DFT (PBEsol) gives Zr on Al's site at the 1/2⟨110⟩ edge dislocation in aluminum (Al) (space group Fm3̄m) (b = 1/2⟨110⟩, line direction ⟨112⟩, slip plane (111), defect spacing of 9.8 Å along the line) a nearest-neighbor distance of Zr in the bulk of 2.87 Å and a Löwdin partial charge of Zr in bulk material of 0.08 e.